Crystal, Symmetry, System, Functional, Result
alpha-Al2O3, R-3c, "Cl on O's site next to Zr on Al's site, charge +1, spin 1/2, about C1 symmetry, nucleus: Cl with 3 Al at 2.13 to 2.27 Å and 1 Zr at 2.39 Å, part of the defect, 2.39 Å from the atom with the most spin", DD-PBE0 on HSE06 geometries, ³⁵Cl quadrupole coupling constant 14.6 MHz; atomic spin population (Voronoi partitioning) 0.044 electrons
C-type Y2O3, -, "Cl incorporated on the O sublattice (ClO), charge -1, spin 1, about C1 symmetry, nucleus: Cl with 4 Y at 2.54 to 2.75 Å and 2 O at 2.90 Å, part of the defect, 2.66 Å from the atom with the most spin", DD-PBE0 on HSE06 geometries, ³⁵Cl quadrupole coupling constant -4.82 MHz; atomic spin population (Voronoi partitioning) 0.012 electrons
4H-SiC, -, "Cl–N complex (ClC–NC), 4H polytype, charge -1, spin 1/2, on the hexagonal site of C and the hexagonal site of C, about C1 symmetry, nucleus: Cl with 2 Si at 2.14 to 2.43 Å, part of the defect, 2.43 Å from the atom with the most spin", HSE06, ³⁵Cl quadrupole coupling constant -23.2 MHz; electric field gradient asymmetry parameter 0.57; atomic spin population (Voronoi partitioning) 0.020 electrons; PAW-sphere s spin population of the atom 0.004 electrons; spin-up minus spin-down p occupation in the atom's PAW sphere 0.012 electrons; Nd↑ − Nd↓ in the atom's PAW sphere 0.001 electrons
monoclinic ZrO2, P21/c, "Cl on O's site next to a vacancy of O, charge +2, spin 1/2, on the O site with 3 Zr at a mean 2.09 Å and the O site with 3 Zr at a mean 2.09 Å, about C1 symmetry, nucleus: Cl with 4 Zr at 2.43 to 3.01 Å and 4 O at 2.70 to 2.77 Å, part of the defect, 3.88 Å from the atom with the most spin", PBEsol on HSE06 geometries, ³⁵Cl quadrupole coupling constant 13.6 MHz; atomic spin population (Voronoi partitioning) 0.073 electrons
β-Ga2O3, C2/m, "Cl–N complex (ClO–NO), charge +1, spin 1/2, on the O site with 3 Ga at a mean 1.91 Å and the O site with 3 Ga at a mean 1.87 Å, about C1 symmetry, nucleus: Cl with 3 Ga at 2.28 to 2.41 Å, part of the defect, 3.15 Å from the atom with the most spin", HSE06, ³⁵Cl quadrupole coupling constant -14.7 MHz; electric field gradient asymmetry parameter 0.84; atomic spin population (Voronoi partitioning) 0.005 electrons; spin-up minus spin-down p occupation in the atom's PAW sphere 0.004 electrons